Calculations on the recoil ejection of H3O from the surface of a-HfO2 dosed with 10.0 HBr per nm², starting from the bare surface (centre-of-mass kick of 6.074 eV on H3O away from the surface along its normal, not covalently bonded, O lying 1.36 Å below the highest atom, 1.19 nm² cell, 0 K, single run) with r2SCAN molecular dynamics (remark: a learned potential made the glass) yield a highest force resisting detachment of H3O from the surface of 0.98 eV/Å, a Δz of H3O at F_max of 2.73 Å, a polar emission angle of H3O on clearing the surface of 9 deg, an E_∥ of H3O as it clears the surface of 0.07 eV, a kinetic part of the H3O rovibrational energy at escape of 0.03 eV and a slab kinetic energy as H3O clears the surface of 0.09 eV.